Simulation summary

[LMBJ] CaWO₄ (calcium wolframate) [C2/c, No. 15], antimony on the tungsten site (Sb_W), substituted fraction x = 1/4: calculated maximum bandgap in the neighbourhood of the Fermi energy = 4.295 eV, calculated ε(lowest unoccupied) − ε(highest occupied) = 0.032 eV
[DFT-r2SCAN] Ti₂NbIn [Cmcm, No. 63]: density of states N(E) averaged over approximately EF ± 0.2 eV = 0.950 states/eV per atom